Simulation summary

pristine p(2×2)-reconstructed Si(100) with buckled dimers, Cl atom (bonded to Si of the surface) of reacted SiH2Cl2 (split into ClH2Si (on Si) and Cl (on Si)), coverage 0.85 per nm²
functional: r2SCAN ΔSCF on r2SCAN+rVV10 geometries
remark: not checked against measurements; other products may be lower
Cl 2p3/2 BE shift (reference: Cl attached to Si in SiH$_2$Cl$_2$ vapor): -2.39 eV
Cl 2p3/2 binding-energy shift excluding final-state relaxation, relative to Cl bound to Si in gaseous SiH$_2$Cl$_2$: -0.10 eV
Cl 2p3/2 BE shift due to final-state effects, referenced to Cl bound to Si in SiH$_2$Cl$_2$ vapor: -2.29 eV